First-principles data

am-InGaZnO4, Ga atom (bonded to 4 O; 2.87 Å from the defect) at an O vacancy holding one H (charge -1; as H on metal; the missing O was bonded to 2 In and 1 Zn; nearest metals In at 2.0 Å, In at 2.1 Å, Zn at 2.4 Å, Ga at 2.8 Å and Ga at 2.9 Å) by DFT-r2SCAN (remark: not checked against measurements; a learned potential made the glass; metals trap two of the electrons, and in HSE06 such forms are almost never as stable as charge +1; without the cell's charged background, about 0.2 eV higher per unit of positive charge; with the core hole its sign may differ) → initial-state contribution to the Ga 1s binding energy shift from the average over Ga atoms in the defect-free film 0.00 eV, initial-state contribution to the Ga 1s binding energy shift, referenced to the same atom with no defect present 0.07 eV